* Pa3As4 (I-43d), neutral As vacancy defect (v_As), supercell size: 28 atoms, chemical potential limit: As-rich: DFT (r2SCAN) formation energy 3.4 eV